First-principles data

PBEsol predicts that manganese substituting for silicon (Mn_Si) in zinc-blende Ge0.5Si0.5 (ordered structure, neutral charge state, 3 unpaired electrons) (remark: rough, as its electronic state depends on the k-points) has a smallest eigenvalue of the on-site force-constant matrix of Mn of 9.1 eV/Å², a Mn self-force constant in the principal direction of intermediate stiffness of 9.1 eV/Å² and an on-site spring constant k_max of manganese in the direction of greatest stiffness of 10.6 eV/Å².

HSE06 gives C-site Mn in 3C-SiC (charge state +1, 2 unpaired electrons, off-site Mn resembling a vacancy-interstitial pair) (remark: from a small supercell, whose images affect the defect strongly) a smallest eigenvalue of the on-site force-constant matrix of Mn of 7.7 eV/Å², a Mn self-force constant in the principal direction of intermediate stiffness of 23.6 eV/Å² and an on-site spring constant k_max of manganese in the direction of greatest stiffness of 23.6 eV/Å².

PBEsol predicts that a manganese interstitial defect (Mn_i) in wurtzite aluminium nitride (defect charge of +1) has a smallest eigenvalue of the on-site force-constant matrix of Mn of 17.6 eV/Å², a Mn self-force constant in the principal direction of intermediate stiffness of 31.3 eV/Å² and an on-site spring constant k_max of manganese in the direction of greatest stiffness of 31.3 eV/Å².

HSE06 predicts that manganese substituting for aluminum (Mn_Al) in α-aluminium oxide (R-3c) (q = +1, 3 unpaired spins) has a smallest eigenvalue of the on-site force-constant matrix of Mn of 33.0 eV/Å², a Mn self-force constant in the principal direction of intermediate stiffness of 34.7 eV/Å² and an on-site spring constant k_max of manganese in the direction of greatest stiffness of 34.7 eV/Å².